First-principles data

SrMoF6 (space group P312), +1.6% biaxial strain in the (11-20) plane by r²SCAN (remark: doubtful: the cells may differ in a second way, such as a distortion that only some of them made, so their differences needn't come from the stated change) => lowest Γ-point phonon frequency excluding acoustic modes (imaginary reported as negative) 41.92 cm-1
RuAl₃ (space group C2/c, no. 15) by GGA-PBEsol => electronic DOS in a window of about ±0.2 eV centered on the Fermi energy 0.696 states/eV per atom